DFT results

TiTa2Nb2N5 (space group C2/m)
functional: DFT-PBEsol
lowest optical-branch frequency at the BZ center (negative for an imaginary mode): -30.39 cm^-1

In3Al2GaP3As3 (space group Cm)
functional: DFT-PBEsol
lowest optical-branch frequency at the BZ center (negative for an imaginary mode): 56.97 cm^-1

Ga2AlAs2Sb (space group P3m1)
functional: DFT-PBE
lowest optical-branch frequency at the BZ center (negative for an imaginary mode): 45.36 cm^-1

HfMoC (space group P3m1)
functional: DFT-PBE
lowest optical-branch frequency at the BZ center (negative for an imaginary mode): 123.7 cm^-1

W2Mo2S5Te3 (space group Cm)
functional: PET-OMat-S+D3(BJ) (machine-learned potential)
lowest optical-branch frequency at the BZ center (negative for an imaginary mode): 65.73 cm^-1

CdZnSb3I (space group Cc)
functional: PET-MAD-S 1.6+D3(BJ) (machine-learned potential)
lowest optical-branch frequency at the BZ center (negative for an imaginary mode): 31.42 cm^-1

VReSi4 (space group C2/m)
functional: DFT-PBEsol
lowest optical-branch frequency at the BZ center (negative for an imaginary mode): 172.4 cm^-1

MnFe2 (space group Cmmm)
functional: PET-OMat-S (machine-learned potential)
lowest optical-branch frequency at the BZ center (negative for an imaginary mode): 63.79 cm^-1